RbHgF4 (C2/c)
functional: r2SCAN meta-GGA
total magnetic moment per atom: 0.00 μ_B/atom

Sc2Pt2Zn15 (R-3m)
functional: r2SCAN meta-GGA
scandium 3d density of states at the Fermi energy per eV per scandium atom: 1.40
platinum 5d density of states at the Fermi energy per eV per platinum atom: 0.30
zinc 3d density of states at the Fermi energy per eV per zinc atom: 0.010